First-principles data

formula; space group; system; functional; result
HfTi2Nb3N6; C2/m; +2% uniaxial strain along [001]; PBEsol; "a-axis length 13.39 Å; b-axis lattice constant 3.034 Å; unit-cell parameter c 6.302 Å; calculated density 8.500 g/cm3; average nearest-neighbor distance ⟨dNN⟩ 2.131 Å; shortest Nb–neighbor distance in the first coordination shell 2.143 Å"
Dy2Co3Cu9Si7; P-6; -; PBE; "a-axis length 9.307 Å; unit-cell parameter c 3.799 Å"
Nb₂TaC₃; #164; -; PBE; "a-axis length 3.168 Å; unit-cell parameter c 7.767 Å; calculated density 9.907 g/cm3; average nearest-neighbor distance ⟨dNN⟩ 2.234 Å; shortest C–neighbor distance in the first coordination shell 2.232 Å; longest C bond length in the first coordination shell 2.254 Å"
GaIn₃SbP₃; #160; -1.5% biaxial strain parallel to (0001); LDA; "a-axis length 8.175 Å; unit-cell parameter c 10.34 Å; calculated density 5.236 g/cm3; average nearest-neighbor distance ⟨dNN⟩ 2.456 Å; shortest Sb–neighbor distance in the first coordination shell 2.572 Å; longest Sb bond length in the first coordination shell 2.690 Å"